Simulation summary

LaMgCu2Zn in I-4m2 was studied in DFT-r2SCAN, where its mean Bader basin volume (La) equals 23.1 Å³, its mean Bader basin volume (Mg) equals 7.0 Å³, its mean Bader basin volume (Cu) equals 22.4 Å³ and its mean Bader basin volume (Zn) equals 21.8 Å³.

tetragonal La3Pd12Sn in P4/mmm was studied in DFT-r2SCAN, where its mean Bader basin volume (La) equals 18.1 Å³, its mean Bader basin volume (Pd) equals 18.1 Å³ and its mean Bader basin volume (Sn) equals 15.8 Å³.